Formula & System & Functional & Remark & Change in aluminum 2p binding energy from its perfect-crystal value [eV] \\
\hline
corundum (Al$_{2}$O$_{3}$) & Cd$_\text{Al}$, charge -1, atom: Al with 6 O at 1.90 to 1.93 Å, 2.9 Å from the defect & PBEsol ΔSCF on r2SCAN geometries & such values missed their lab check, which had only other elements & -0.61 \\